With r2SCAN meta-GGA, we obtain for strontium dicarbide in P4₂/mmc a net magnetic moment μ of 0.00 Bohr magnetons per atom. Calculations on Al₈V₇SiO₂₈ in P1 with HSE06 hybrid DFT (remark: the magnetic order is undecided) yield a net magnetic moment μ of 0.16 Bohr magnetons per atom. Calculations on TiMn in Pm3̄m with r2SCAN meta-GGA (remark: the magnetic order is undecided) yield a net magnetic moment μ of 0.47 Bohr magnetons per atom. With optB86b-vdW, we obtain for In₃O₄F in P3̄ a net magnetic moment μ of 0.00 Bohr magnetons per atom. With r2SCAN meta-GGA, we obtain for Mn₃Pd₆Pb in P4/mmm a net magnetic moment μ of 0.01 Bohr magnetons per atom. With r²SCAN+rVV10, we obtain for Be₄Ga₄SbAs₃Te₄ in P222₁ a net magnetic moment μ of 0.00 Bohr magnetons per atom. Calculations on MgSiB₂ in P4₂/mmc with r2SCAN meta-GGA yield a net magnetic moment μ of 0.00 Bohr magnetons per atom. With r²SCAN+rVV10, we obtain for Ca3Mg2Ru2Si2 in I4/mmm a net magnetic moment μ of 0.00 Bohr magnetons per atom. With PBE0, we obtain for Tl3PaF8 in I4/mcm a net magnetic moment μ of 0.00 Bohr magnetons per atom. With r²SCAN+rVV10, we obtain for GdSAt in Pmmn a net magnetic moment μ of 0.00 Bohr magnetons per atom. Calculations on Ho₁₄Si₃As₁₃ in P3̄m1 with r2SCAN meta-GGA (remark: 4f moments left out) yield a net magnetic moment μ of 0.00 Bohr magnetons per atom. With r2SCAN meta-GGA, we obtain for Zr₅Pb₂B₈ in R3̄m a net magnetic moment μ of 0.00 Bohr magnetons per atom. Calculations on RhPt₂ in Immm with r²SCAN+rVV10 yield a net magnetic moment μ of 0.64 Bohr magnetons per atom. Calculations on NaSb₂Te₂ in R3̄m with r²SCAN+rVV10 yield a net magnetic moment μ of 0.00 Bohr magnetons per atom. Calculations on ZnMoN₂ in R3m with r2SCAN meta-GGA yield a net magnetic moment μ of 0.00 Bohr magnetons per atom. With HSE06 hybrid DFT, we obtain for ZnP2 in I41/amd a net magnetic moment μ of 0.00 Bohr magnetons per atom. Calculations on Gd₃CuO₆ in P1̄ with HSE06 hybrid DFT yield a net magnetic moment μ of 0.00 Bohr magnetons per atom. Calculations on Cd₂SbBr₂ in P2₁ with r²SCAN+D4 yield a net magnetic moment μ of 0.00 Bohr magnetons per atom. With HSE06 hybrid DFT, we obtain for Mg₄InPTe₄ in P2₁ a net magnetic moment μ of 0.00 Bohr magnetons per atom. With r²SCAN+rVV10, we obtain for MgBeTe2 in Pna21 a net magnetic moment μ of 0.00 Bohr magnetons per atom. With r2SCAN meta-GGA, we obtain for barium thorium oxide in Pnma a net magnetic moment μ of 0.00 Bohr magnetons per atom. Calculations on YSc2Ge6SbTe12 in C2/m with r²SCAN+rVV10 yield a net magnetic moment μ of 0.00 Bohr magnetons per atom. With r2SCAN meta-GGA, we obtain for thortveitite-type dicalcium diarsenate a net magnetic moment μ of 0.00 Bohr magnetons per atom. With r2SCAN meta-GGA, we obtain for Ni6IrCu in Fm-3m a net magnetic moment μ of 0.61 Bohr magnetons per atom. With r2SCAN meta-GGA, we obtain for Zn₃₆SiSe₃₅ in P31m a net magnetic moment μ of 0.00 Bohr magnetons per atom. With r2SCAN meta-GGA, we obtain for Sr3Al2Si3O12 in Ia-3d a net magnetic moment μ of 0.00 Bohr magnetons per atom. Calculations on In2V3Cl8 in P63mc with r²SCAN+rVV10 (remark: the magnetic order is undecided) yield a net magnetic moment μ of 0.00 Bohr magnetons per atom. Calculations on CaCu₄Sn in F4̄3m with GGA-PBEsol yield a net magnetic moment μ of 0.00 Bohr magnetons per atom. With r2SCAN meta-GGA, we obtain for Ir₂Mo₃O₁₂ in R3̄c a net magnetic moment μ of 0.00 Bohr magnetons per atom. With r2SCAN meta-GGA, we obtain for HfSnO₄ in Amm2 a net magnetic moment μ of 0.00 Bohr magnetons per atom. With r²SCAN+rVV10, we obtain for AgPt₂SeS₂ in C2/m a net magnetic moment μ of 0.00 Bohr magnetons per atom. Calculations on Ni₂In₂Ga in P3̄m1 with GGA-PBEsol yield a net magnetic moment μ of 0.00 Bohr magnetons per atom.